Simulation summary

Compound & Space group & Theory & Remark & Electron effective mass m* [m₀] \\
\hline
orthorhombic C$_8$H$_4$Cr$_2$Te$_8$P$_2$ & #64 & rVV10 & doubtful & 0.59 \\